formula	system	functional	result
gaseous Fe(C5Me5)(C11H11) (C11H11 has SMILES Cc1ccc(C)[c-]2cccc12)	from the crystal structure (P21/c, Z = 4, primitive cell)	r2SCAN on an unrelaxed geometry taken from a crystal	E[S = 1] − E[S = 0] 139 kJ/mol; E[S = 2] − E[S = 0] 264 kJ/mol
gaseous Hf(C17H29)(C7H7) (C17H29 has SMILES CC(C)(C)c1cc(C(C)(C)C)[c-](C(C)(C)C)c1, C7H7 has SMILES C1=CC=C[CH-]C=C1)	derived from a hypothetical crystal (space group P21/c, 4 formula units per primitive cell) with the packing of the Zr analogue	r2SCAN on an unrelaxed geometry taken from a crystal	E[S = 1] − E[S = 0] 185 kJ/mol